Computed values

HgP2 (P-3m1), point defect Vac_Hg^0
functional: r²SCAN+D4 with the RPA's correction
energy of a vacancy of the least electronegative element with the RPA's correction: 0.45 eV